Calculated properties

1. ordered ScIn$_{0.5}$Ga$_{0.5}$O$_3$ in R3: DFT (PBE) volume per atom 12 Å³ per atom